Simulation summary

ωB97X-D3(BJ) run on gaseous Hf(NEtMe)3⁺, singlet, rearranged, cation of: tris(ethylmethylamido)hafnium finished: stockholder (Hirshfeld) charge on Hf = 0.75 e
r²SCAN run on a-InGaZnO4 (cooling rate 270 K/ps), Zn atom (bonded to 5 O; 3.39 Å from the defect) at an O vacancy holding one H (charge +1; as H on metal; the missing O was bonded to 2 In, 1 Ga and 1 Zn; nearest metals Ga at 1.8 Å, Zn at 2.2 Å, In at 2.6 Å, In at 2.8 Å and Ga at 3.3 Å) (remark: not checked against measurements; a learned potential made the glass; without the cell's charged background, about 0.2 eV higher per unit of positive charge; with the core hole its sign may differ) finished: initial-state ΔBE(Zn 1s) vs. the Zn mean in the defect-free film = 0.09 eV, initial-state ΔBE(Zn 1s) vs. the same atom without the defect = 0.18 eV
ωB97X-D3(BJ) run on gaseous Ru(acac)(CO), name: (acetylacetonato)(carbonyl)ruthenium finished: shortest distance from the central ruthenium atom to a ligand oxygen atom = 2.001 Å, largest Ru–O separation between centre and ligand = 2.034 Å, distance from the ruthenium centre to a ligand carbon atom = 1.856 Å, smallest angle subtended at ruthenium by its carbon and oxygen neighbours = 91 deg, widest angle at ruthenium between Ru–C and Ru–O bonds = 177 deg, ∠O–Ru–O = 93 deg
PBEsol run on PbIn4Sr3 in Cmcm, r2SCAN-optimized geometry with lattice parameters a < b < c finished: specific Sharvin conductance, (111) plane = 0.141 ×10¹⁵ S/m²